Simulation summary

| compound | symmetry | case | method | remark | result |
|---|---|---|---|---|---|
| an O vacancy near the interface of Al2O3 on Ga-terminated GaAs(001) | - | 0.1 Å into the amorphous Al2O3 from interface 1, the upper cation-terminated (001) face of GaAs against Al2O3, total charge 0, reaction: the O vacancy + H2 → 2 H on its cations | r2SCAN meta-GGA | one path at one site in one model; not checked against measurements | energy of the initial state relative to the neutral site alone and H2 in the gas 0.53 eV; energy of the transition state relative to the neutral site alone and H2 in the gas 0.80 eV; energy of the final state relative to the neutral site alone and H2 in the gas -0.59 eV |
| bare Mo(110) | - | surface Mo atom (bonded to H and 10 Mo, and to Ga of the adsorbate; 0.1 Å above the adsorbate-free surface's top heavy atom) beside intact adsorbed GaEt3, coverage 0.89 per nm² | RPBE ΔSCF on r2SCAN+rVV10 geometries | its lab check passed, but had no case like this; at best metastable, as a reacted form is lower | core-level Mo 3d5/2 binding energy (from the Fermi level, calibrated to one measured line) 227.77 eV; core-level Mo 3d5/2 binding-energy shift (relative to the substrate's own line) -0.13 eV |
| pristine Ir(111) | - | ordered monolayer of the phosphonic acid C12H27O3P (R-PO(OH)2 → RPO3H* + ½ H2, R = dodecyl), 3.93 molecules/nm², 1 per cell | rev-vdW-DF2 | not checked against measurements | work function of the uncoated surface 5.78 eV |
| single Ni atom on unsupported 1H-phase MoS2 monolayer with one substitutional O at an upper-face S site | - | at the highest point of the minimum-energy path through the sheet | r2SCAN+rVV10 | - | height above the sheet's mid-plane -0.02 Å; Bader charge of Ni 0.27 e; Hirshfeld moment of Ni 0.00 μB; net spin moment 0 μB; shortest Ni-Mo distance 2.17 Å; shortest Ni-S distance 2.37 Å |
| GeSi3 | P-4m2 | Rh on Ge's site, an ordered alloy | DD-RSH-CAM | this method missed its lab check on levels | zero phonon line (electron capture at charge +1) 0.47 eV; relaxation energy (electron capture at charge +1) 0.13 eV; mean phonon energy (electron capture at charge +1) 30 meV; lower bound on the Huang Rhys factor (electron capture at charge +1) 4.3; classical barrier to nonradiative capture (electron capture at charge +1) 0.22 eV; emission peak if radiative (electron capture at charge +1) 0.34 eV |
| 7-cation-layer free-standing (110) slab of NaCl-type AlN (Fm-3m) | - | pristine surface | one-shot HSE06 on r2SCAN+rVV10 orbitals and geometries | not checked against measurements; the k-mesh can miss a band edge | electron affinity (from the bulk band edge, mean of both faces) 0.20 eV |
| Al3Sc | #221 | freestanding [110]-oriented nanowire, 0.78 nm in diameter,, modeled as a periodic Al12Sc4 cell of 16 atoms | PBEsol on rescaled r2SCAN geometries | functionals differ widely on its moments; its moments gain little, and may vanish with more k-points | density of states at the Fermi level 1.09 states/(eV atom) |
| low-density a-InGaZnO4 model with ρ = 5.24 g·cm⁻³ | - | O atom (bonded to 1 In and 2 Ga; 3.54 Å from the defect) at interstitial H (charge -1; as a hydroxyl; nearest metals Ga at 2.4 Å, Zn at 2.8 Å, In at 2.9 Å, Ga at 3.0 Å and Ga at 3.2 Å) | HSE06 on r2SCAN geometries | such values missed their lab check; a learned potential made the glass; it may ionize in a larger cell; metals trap two of the electrons, and in HSE06 such forms are almost never as stable as charge +1; includes a lasting rearrangement of the glass | quadrupole coupling C_Q of ¹⁷O 5.64 MHz |